Computed values

the gas-phase insertion Al(CH3)3 + SiCl2 → Al(SiCl2CH3)(CH3)2 by PBE0-D3(BJ)//ωB97X-D3(BJ) → enthalpy of reaction at 298 K -171.8 kJ mol⁻¹
gallium nitride (GaN), Na dopant on a Ga site, charge -1, spin 1/2, about Cs symmetry, nucleus: Ga with 4 N at 1.87 to 1.98 Å, 3.96 Å from the atom with the most spin, mean of 2 alike by hybrid DFT (HSE06) (remark: the isotropic part lacks core polarization) → ⁶⁹Ga principal hyperfine coupling constant (smallest in magnitude) -4.19 MHz, middle principal value of A(⁶⁹Ga) by magnitude -4.91 MHz, largest-magnitude principal value of the ⁶⁹Ga hyperfine tensor -4.98 MHz
amorphous InGaZnO₄ surface at a coverage of 6.9 OH per nm², surface Ga atom (bonded to 5 O; 1.8 Å below the surface's top heavy atom) by r2SCAN on r2SCAN+rVV10 geometries (remark: one small patch, and a learned potential made the glass; the surface is metastable, as it has a lower form) → net Bader charge of the gallium atom in the ground state 1.94 e, QTAIM charge of Ga in the presence of the core hole, including the hole's charge 2.33 e
H-terminated Si(100)-(2×1), one H per dimer atom, after substituting F for 3.4 H per nm², in-plane supercell area: 1.18 nm2 by RPBE//r2SCAN+rVV10 (remark: r2SCAN+rVV10 missed its lab check on level shifts) → vacuum level offset between the modified and unmodified surfaces (modified minus unmodified), referenced to the bulk-like region of the slab 0.73 eV
C₃-back-bonded Si dangling bond near the polar-face interfaces of nitrided SiO₂ with 4H-SiC, 0.7 Å into the 4H-SiC from interface 1, the Si face, (0001), of 4H-SiC against nitrided SiO2, total charge +1, reaction: Si-H + H in a bond of the channel → bare Si + H2 by HISS (remark: one path at one site in one model; the bonds that change differ from those named; the same calculation in HSE06 missed its lab check) → forward barrier height 0.74 eV, reverse reaction barrier 1.18 eV, reaction energy -0.43 eV
the reaction SiH2F2* → SiHF2* + H* on Si-terminated NiSi2(111) by RPBE//rev-vdW-DF2 (remark: not checked against measurements) → reaction energy E_rxn, non-interacting separate adsorbates -0.51 eV
layered hexagonal (held flat) AlN with B on 16.7% of the cation sites, with the dopants confined to every second basal plane, stress-free, Al40B8N48 cell by HSE06 on r2SCAN+rVV10 geometries (remark: not checked against measurements) → valence band top measured from that of the wurtzite phase, using anion alignment 0.32 eV, ΔCBM vs. wurtzite, anion alignment -0.26 eV
rock-salt MgO with 2 Be for Mg in 16 formula units, one quasi-random cell, (001) film at 0% biaxial strain, space group Cm, pseudocubic axes a ≤ b, single domain at 0 K and fixed strain by r2SCAN+rVV10 with PBEsol's Born charges and ε∞ (remark: this method missed its lab check; r2SCAN+rVV10 misses the rise in permittivity seen in real (Be,Mg)O films) → minimum eigenvalue of the total (electronic + ionic) dielectric tensor 9.14, median eigenvalue of the static permittivity tensor εs 9.75, largest principal static dielectric constant 10.2
H–Mo pair (neutral atoms, isolated), lowest-energy state found, with respect to the isolated atoms by scalar-relativistic ωB97M-V (remark: not checked against measurements) → energy relative to the separated atoms at R = 0.25 Å 557.2 eV, energy relative to the separated atoms at R = 0.3 Å 386.4 eV, energy relative to the separated atoms at R = 0.35 Å 278.1 eV, energy relative to the separated atoms at R = 0.4 Å 203.5 eV, energy relative to the separated atoms at R = 0.45 Å 150.2 eV, energy relative to the separated atoms at R = 0.5 Å 111.6 eV
SiO2 on Si(111), O atom (bonded to 2 Si at 1.62 to 1.63 Å with an angle of 120°; 2.7 Å from the defect's centre; 5.8 Å into the amorphous SiO2 from the interface) at an O vacancy (charge 0; 5.1 Å into the amorphous SiO2 from the interface) in a stack by PBEsol ΔSCF on HSE06 geometries (remark: atoms' shifts narrowly missed their lab check; one small model of the interface) → ΔBE (O 1s, same atom, with defect minus without) 0.12 eV, initial-state part of the defect-induced O 1s BE shift (same atom, with vs. without the defect) 0.22 eV, final-state contribution to the O 1s core-level shift relative to the same atom without the defect -0.10 eV
amorphous Ga-Zn oxide (Ga:Zn = 1:1), O atom (bonded to 2 Ga and 2 Zn at 1.83 to 2.38 Å), defect-free, quenched sample 2 by r2SCAN with semicore states (remark: such values missed their lab check; a learned potential made the glass) → oxygen-17 quadrupolar coupling C_Q 3.62 MHz
free-standing (001) slab of polar orthorhombic (Pca21) HfO₂ with 2 cation layers, polar c axis, 1×2 supercell, 1 O²⁻ added to the positive surface and as many removed from the negative surface per 52 Å² cell, surfaces labeled by the as-cut polarization by r2SCAN+rVV10 (remark: not checked against measurements; the film left that phase as it relaxed, and what it became depends on the search) → interlayer relaxation between cation layers 1 and 2 relative to the bulk (numbered from the positive polar surface) -8.0 %
cubic tungsten (W) (Im-3m, #229), W-site Sc impurity at the edge dislocation (b = 1/2⟨111⟩), b = 1/2⟨111⟩, line direction ⟨112⟩, slip plane (110), defect spacing of 7.7 Å along the line by r2SCAN on PBEsol geometries (remark: this method missed its lab check) → dislocation binding energy Eb (Eb > 0 means attraction) 1.24 eV
SiO₂ over Si₃N₄, Si atom (bonded to 3 O at 1.53 to 1.55 Å; 2.5 Å from the defect's centre; 4.2 Å into the amorphous SiO2 from the interface) at an O vacancy (charge +2; 2.7 Å into the amorphous SiO2 from the interface) in a stack by hybrid DFT (HSE06) (remark: one small model of the interface) → Si IAO charge (ground state) 1.94 e
Ru(0001) with 1.0 Cl/nm² on the terrace, etch step *Ru + *Cl → RuCl(g) (the Ru is an adatom, and takes Cl from the terrace), in-plane supercell area: 1.01 nm2 by rev-vdW-DF2//r2SCAN+rVV10 (remark: not checked against measurements) → energy of reaction forming the adsorbed product, lowest-energy structure found 0.02 eV
Ge(100)-(2×1) surface made up of H–Ge–Ge–OH dimers with all OH groups on one side of the row, band of the Ge-O stretch of O bonded to Ge and Hf (mixed with the Hf-O stretch of O bonded to Ge and Hf; one mode per cell) at the reacting site after the step O-H* + Hf(NEtMe)4 → O-Hf(NEtMe)3* + HNEtMe, slab model with a cell area of 1.3 nm² by rev-vdW-DF2 (remark: not checked against measurements; the product may have lower forms) → IR intensity per cell from the dynamic dipole normal to the surface 190 km/mol
P-doped t-Hf₀.₅Zr₀.₅O₂ (P42/nmc) with 12.5% of cation sites substituted and 3.12% of cation sites vacant for charge compensation, zero external stress, random alloy modelled by one Zr₁₄Hf₁₃P₄O₆₄ SQS by DFT (r2SCAN) (remark: the same calculation in r2SCAN+rVV10 missed its lab check; the tetragonal cell is distorted, and is tetragonal only on average) → tr(ε^S)/3 (static, relative) 28.0, lowest principal static dielectric constant at constant strain 20.1, intermediate principal component of the static permittivity tensor (clamped) 30.7, maximum principal static dielectric constant, strain-clamped 33.1
hexagonal silicon carbide (SiC) (P6₃mc, #186), 4H phase by DFT (r2SCAN) → Bader charge of C (on the site beside 4 Si) -2.76 e, Bader charge of Si (on the site beside 4 C) 2.77 e
clean (100)-oriented TiN surface, Zr atom (bonded to 4 Cl, and to N of the surface) of intact adsorbed ZrCl4, coverage 0.86 × 10¹⁴ cm⁻² by r2SCAN ΔSCF on r2SCAN+rVV10 geometries (remark: its lab check passed, but had no case like this; its calibration, in a metal, may not carry over; less sure for a transition metal in a compound) → BE(Zr 3d5/2) relative to the Fermi edge with single-line experimental calibration 180.47 eV
gas-phase electron–NbOCl collision process yielding the NbCl⁺ fragment ion, a neutral O atom and 2 free electrons by CCSD(T)//ωB97X-D3(BJ) (remark: not checked against measurements; some of this molecule's thresholds have a large triples correction) → thermochemical onset at 0 K 14.81 eV
cubic boron nitride, boron–nitrogen divacancy, ground-state configuration in each charge state by DFT (r2SCAN) (remark: not checked against measurements) → defect relaxation volume for q = 0 3.7 Å3, rate of change of formation energy with (001) in-plane biaxial tensile strain at charge 0 -143 meV/%, rate of change of the formation energy with uniaxial-stress tensile strain along [110], q = 0, lowest value over orientations -132 meV/%, strain derivative of the defect formation energy for uniaxial stress along [110] (tensile strain positive), charge state 0, maximum over defect orientations -12 meV/%
clean α-Al₂O₃(0001), C atom (in C2H5Zn; bonded to 3 H and C) of reacted ZnEt2 (split into C2H5Zn (on O) and C2H5 (on Al)), coverage 0.73 × 10¹⁴ cm⁻² by r2SCAN ΔSCF on r2SCAN+rVV10 geometries (remark: its lab check passed, but had no case like this; other products may be lower) → C 1s binding energy (referenced to the vacuum level of the adsorbate-free surface, calibrated to one measured line) 290.57 eV
hydroxylated anatase TiO₂ (001) facet with 4.7 singly coordinated OH groups per nm², C atom (in C4H12N2Ti; bonded to 3 H and N; one of 4 alike) of the adsorbed product of the step O-H* + O-Ti(NMe2)3* → (O)2Ti(NMe2)2* + HNMe2 (earlier: Ti(NMe2)4 binds at O-H and loses NMe2 as HNMe2), coverage 0.78 × 10¹⁴ cm⁻² by PBEsol ΔSCF on r2SCAN+rVV10 geometries (remark: its lab check passed, but had no case like this; the real surface's full reconstruction is left out; the product may have lower forms) → C 1s binding energy (referenced to the vacuum level of the adsorbate-free surface, calibrated to one measured line) 290.92 eV
net reaction MoO₂Br₂(gas) + 3 CH₃CH₂OH(gas) → Mo(solid) + 3 CH₃CHO(gas) + 2 HBr(gas) + 2 H₂O(gas) by r2SCAN+rVV10//rev-vdW-DF2 (remark: this method missed its lab check, putting depositions too far uphill) → electronic contribution to the reaction energy 3.55 eV, ΔG_rxn (200 °C, each gas at 1 bar) 1.01 eV, ΔG_rxn (300 °C, each gas at 1 bar) 0.57 eV, ΔG_rxn (400 °C, each gas at 1 bar) 0.14 eV